Computed values

MnRu2PtNi4 [P4/mmm] by PBEsol -> incompressibility 247 GPa
Al₄Ni₃Ru [No. 123] by PBEsol -> incompressibility 185 GPa